InGaI₂ (space group No. 166); r2SCAN+rVV10; formation energy from the elements -0.36 eV/atom
Sc₂SbN (space group No. 129); r²SCAN; formation energy from the elements -1.56 eV/atom
NdTbCu₂O₂Se₂ (space group No. 99); r²SCAN; formation energy from the elements -2.17 eV/atom
CeZnAsN (space group No. 166); r²SCAN; formation energy from the elements -1.14 eV/atom
C₁₁H₁₁NO₆ (space group No. 2); r2SCAN+rVV10; formation energy from the elements -0.50 eV/atom
W₄FeIr₅ (space group No. 123); r²SCAN; formation energy from the elements -0.26 eV/atom
FrAuNpTe₃ (space group No. 63); r2SCAN+rVV10; formation energy from the elements -0.99 eV/atom
Ba12Cl5F19 (space group P-62m); r²SCAN; formation energy from the elements -3.95 eV/atom